Calculated properties

We ran LAK on r2SCAN geometries on an O atom (bonded to 1 In, 2 Ga and 1 Zn; 2.58 Å from the defect) at an O vacancy with one H 2.6 Å away (charge -1; as H on metal; the missing O was bonded to 1 In, 1 Ga and 1 Zn; the metals nearest to the vacant site are In at 1.5 Å, Ga at 1.6 Å, Ga at 2.6 Å, Ga at 3.5 Å and Ga at 3.6 Å) in am-InGaZnO4 (remark: such values missed their lab check; a learned potential made the glass; the structure isn't a minimum in HSE06; metals trap two of the electrons, and in HSE06 such forms are almost never as stable as charge +1) and found that its ¹⁷O quadrupole coupling C_Q (eQV_zz/h) is 2.57 MHz.

We ran r2SCAN on an O atom (bonded to 2 In and 1 Ga; 3.24 Å from the defect) (the higher in coupling of 2 such) at an O vacancy (charge +2; the missing O was bonded to 1 In and 2 Ga; nearest metals In at 2.4 Å, Ga at 2.9 Å, In at 3.3 Å, Ga at 3.4 Å and Ga at 3.5 Å) in a-InGaO (In:Ga = 1:1) (remark: such values missed their lab check; a learned potential made the glass; includes a lasting rearrangement of the glass) and found that its ¹⁷O quadrupole coupling C_Q (eQV_zz/h) is 5.86 MHz and its quadrupolar asymmetry parameter η_Q is 0.39.

When an O atom (bonded to 3 Ga at 1.82 to 2.04 Å) in amorphous In-Ga oxide (In:Ga = 1:2) (defect-free, quenched sample 3) is calculated with r2SCAN (remark: such values missed their lab check; a learned potential made the glass), the ¹⁷O quadrupole coupling C_Q (eQV_zz/h) is 5.24 MHz and the quadrupolar asymmetry parameter η_Q is 0.59.

When an O atom (bonded to 4 In at 2.12 to 2.30 Å) (the higher in coupling of 2 such) in amorphous In-Ga-Zn-O (In:Ga:Zn = 10:1:1) (quenched, defect-free, sample ID 7) is calculated with HSE06 on r2SCAN geometries (remark: such values missed their lab check; a learned potential made the glass), the ¹⁷O quadrupole coupling C_Q (eQV_zz/h) is 1.48 MHz.

When an O atom (bonded to 2 In and 1 Zn; 2.03 Å from the defect) at interstitial H (charge -1; as a hydroxyl; nearest metals Zn at 2.4 Å, In at 2.5 Å, Zn at 2.7 Å, In at 2.9 Å and In at 3.0 Å) in amorphous In-Ga-Zn-O (In:Ga:Zn = 2:1:2) is calculated with HSE06 on r2SCAN geometries (remark: such values missed their lab check; a learned potential made the glass; it may ionize in a larger cell; metals trap two of the electrons, and in HSE06 such forms are almost never as stable as charge +1), the ¹⁷O quadrupole coupling C_Q (eQV_zz/h) is 5.51 MHz.

When an O atom (bonded to 1 In and 3 Zn; 3.16 Å from the defect) at interstitial H (charge -1; as a hydroxyl; nearest metals Zn at 2.4 Å, Zn at 2.5 Å, Zn at 2.7 Å, Zn at 2.8 Å and Zn at 2.8 Å) in amorphous In-Zn oxide (In:Zn = 1:5) is calculated with r2SCAN (remark: such values missed their lab check; a learned potential made the glass; it may ionize in a larger cell; metals trap two of the electrons, and in HSE06 such forms are almost never as stable as charge +1), the ¹⁷O quadrupole coupling C_Q (eQV_zz/h) is 1.52 MHz and the quadrupolar asymmetry parameter η_Q is 0.66.

When an O atom (bonded to 3 Ga at 1.83 to 1.97 Å) in a-GaZnO (Ga:Zn = 5:1) (quenched, defect-free, sample ID 7) is calculated with r2SCAN (remark: such values missed their lab check; a learned potential made the glass), the ¹⁷O quadrupole coupling C_Q (eQV_zz/h) is 5.32 MHz and the quadrupolar asymmetry parameter η_Q is 0.29.

When an O atom (bonded to 2 Ga and 1 Zn; to 1 Ga and 2 Zn without the defect; 2.75 Å from the defect) at an O vacancy holding one H (charge +1; as H on metal; the missing O was bonded to 2 Ga and 1 Zn; nearest metals Zn at 1.9 Å, Ga at 2.0 Å, Ga at 2.4 Å, Zn at 3.2 Å and Ga at 3.3 Å) in a-GaZnO (Ga:Zn = 1:2) is calculated with LAK on r2SCAN geometries (remark: such values missed their lab check; a learned potential made the glass), the ¹⁷O quadrupole coupling C_Q (eQV_zz/h) is -3.17 MHz.

When an O atom (bonded to 2 Ga and 1 Zn at 1.82 to 1.95 Å) in amorphous In-Ga-Zn oxide (In:Ga:Zn = 1:3:6) (defect-free, quenched sample 6) is calculated with r2SCAN (remark: such values missed their lab check; a learned potential made the glass), the ¹⁷O quadrupole coupling C_Q (eQV_zz/h) is 4.03 MHz and the quadrupolar asymmetry parameter η_Q is 0.40.

When an O atom (bonded to 1 In and 2 Ga; 2.42 Å from the defect) at interstitial H (charge -1; as H on metal; nearest metals Zn at 1.7 Å, Ga at 2.0 Å, In at 2.2 Å, In at 2.3 Å and Zn at 2.9 Å) in amorphous In-Ga-Zn-O (In:Ga:Zn = 2:3:1) is calculated with LAK on r2SCAN geometries (remark: such values missed their lab check; a learned potential made the glass; usually not the lowest form at this charge), the ¹⁷O quadrupole coupling C_Q (eQV_zz/h) is 4.32 MHz.

We ran LAK on r2SCAN geometries on an O atom (bonded to 4 In; 2.63 Å from the defect) at an O vacancy holding one H (charge -1; as H on metal; the missing O was bonded to 4 In; nearest metals In at 2.1 Å, In at 2.2 Å, In at 2.3 Å, In at 2.4 Å and Ga at 2.7 Å) in a-InGaO (In:Ga = 2:1) (remark: such values missed their lab check; a learned potential made the glass; it may ionize in a larger cell; metals trap two of the electrons, and in HSE06 such forms are almost never as stable as charge +1) and found that its ¹⁷O quadrupole coupling C_Q (eQV_zz/h) is 2.55 MHz.

When an O atom (bonded to 4 In at 2.10 to 2.46 Å) in am-In2O3 (quenched, defect-free, sample ID 7) is calculated with r2SCAN (remark: such values missed their lab check; a learned potential made the glass), the ¹⁷O quadrupole coupling C_Q (eQV_zz/h) is -2.72 MHz and the quadrupolar asymmetry parameter η_Q is 0.85.

We ran r2SCAN on an O atom (bonded to 1 In and 3 Zn; 3.48 Å from the defect) at an O vacancy (charge +2; the missing O was bonded to 1 In, 1 Ga and 1 Zn; nearest metals Zn at 2.5 Å, In at 2.8 Å, Ga at 2.9 Å, Ga at 3.2 Å and Zn at 3.3 Å) in amorphous In-Ga-Zn-O (In:Ga:Zn = 1:2:1) (remark: such values missed their lab check; a learned potential made the glass) and found that its ¹⁷O quadrupole coupling C_Q (eQV_zz/h) is 3.30 MHz and its quadrupolar asymmetry parameter η_Q is 0.50.

We ran HSE06 on r2SCAN geometries on an O atom (bonded to 1 In and 3 Zn; 2.85 Å from the defect) at an O vacancy with one H 3.7 Å away (charge -1; as H on metal; the missing O was bonded to 4 Zn; the metals nearest to the vacant site are Zn at 1.3 Å, Zn at 1.7 Å, Zn at 1.7 Å, Zn at 2.8 Å and In at 3.3 Å) in a-InZnO (In:Zn = 1:3) (remark: such values missed their lab check; a learned potential made the glass; it may ionize in a larger cell; metals trap two of the electrons, and in HSE06 such forms are almost never as stable as charge +1; includes a lasting rearrangement of the glass) and found that its ¹⁷O quadrupole coupling C_Q (eQV_zz/h) is 2.44 MHz.

When an O atom (bonded to 3 Ga; 2.78 Å from the defect) at an O vacancy holding one H (charge -1; as H on metal; the missing O was bonded to 1 In and 2 Ga; nearest metals Ga at 1.7 Å, In at 1.9 Å, Ga at 2.1 Å, Ga at 3.1 Å and Ga at 3.6 Å) in a-InGaO (In:Ga = 1:5) is calculated with r2SCAN (remark: such values missed their lab check; a learned potential made the glass; metals trap two of the electrons, and in HSE06 such forms are almost never as stable as charge +1), the ¹⁷O quadrupole coupling C_Q (eQV_zz/h) is 4.48 MHz and the quadrupolar asymmetry parameter η_Q is 0.24.

We ran r2SCAN on an O atom (bonded to 2 Ga and 1 Zn; 2.59 Å from the defect) at an O vacancy (charge 0; the missing O was bonded to 3 Ga and 1 Zn; nearest metals Ga at 1.4 Å, Ga at 1.8 Å, Ga at 2.4 Å, Zn at 2.5 Å and Ga at 3.7 Å) in amorphous In-Ga-Zn oxide (In:Ga:Zn = 1:4:1) (remark: such values missed their lab check; a learned potential made the glass) and found that its ¹⁷O quadrupole coupling C_Q (eQV_zz/h) is 5.95 MHz and its quadrupolar asymmetry parameter η_Q is 0.56.